Simulation summary

Compound; Space group; Theory; Result
Li3VO4; Pmn21; r²SCAN; "elastic stiffness C44 35.5 GPa; elastic stiffness C55 41.7 GPa; elastic stiffness C66 35.2 GPa"
BaI2; P-62m; r2SCAN+rVV10 and r2SCAN; "elastic stiffness C11 41.6 GPa; elastic stiffness C12 22.1 GPa; elastic stiffness C13 19.5 GPa; elastic stiffness C33 33.8 GPa; elastic stiffness C44 15.3 GPa"
Cd(OH)Cl; P63mc; r2SCAN+rVV10 and r2SCAN; "elastic stiffness C11 99.8 GPa; elastic stiffness C12 53.1 GPa; elastic stiffness C13 34.5 GPa; elastic stiffness C33 52.0 GPa; elastic stiffness C44 15.0 GPa"
LuYO2(O2); Cm; r²SCAN; "elastic stiffness C44 88.4 GPa; elastic stiffness C55 99.1 GPa; elastic stiffness C66 74.9 GPa; elastic stiffness C15 -48.3 GPa; elastic stiffness C25 16.9 GPa; elastic stiffness C35 8.5 GPa"